Computed values

orthorhombic GaCrS3 (gallium chromium sulfide) (space group Pnma) | DFT (r2SCAN) | formation energy: -0.95 eV/atom
monoclinic Y5Se6 (yttrium selenide) (space group C2/m) | r²SCAN+rVV10 | formation energy: -2.16 eV/atom
C10H19NO (space group P21) | r²SCAN+rVV10 | formation energy: -0.22 eV/atom
monoclinic Sc6Zr3In intermetallic (space group P21/m) | DFT (r2SCAN) | formation energy: -0.09 eV/atom
monoclinic NaPdBr4 (sodium palladium bromide) (space group P21/c) | r²SCAN+rVV10 | formation energy: -0.80 eV/atom
orthorhombic Ca3Mg2Zn intermetallic (space group Cmcm) | DFT (r2SCAN) | formation energy: -0.06 eV/atom
orthorhombic CaRuIn4 intermetallic (space group Cmcm) | DFT (r2SCAN) | formation energy: -0.28 eV/atom
tetragonal MgMnFe2C (magnesium manganese iron carbide) (space group P4/mmm) | DFT (r2SCAN) | formation energy: 0.07 eV/atom